DFT results

trigonal F₆MgNi₂ in P3̄1m by Boltzmann equation in r2SCAN+U (remark: without scattering by spins) → κ_L,max/κ_L,min at room temperature from the r²SCAN+U phonon BTE 1.24, minimum over directions of the lattice thermal conductivity κ_l at room temperature from Boltzmann transport using r2SCAN with a Hubbard U correction 9.61 W/m·K, r2SCAN+U BTE lattice thermal conductivity κ_lat at room temperature, averaged over x, y and z 11.14 W/m·K, r2SCAN+U direction-averaged lattice thermal conductivity κ_L for 20 nm grains at room temperature 5.41 W/m·K
SnSb2Te4 in R-3m by rev-vdW-DF2 → D_calc 6.35 g/cm3, energy relative to competing phases 1 meV per atom; vs expt.: density = 6.493 g/cm³ (trigonal, calculated from lattice parameters)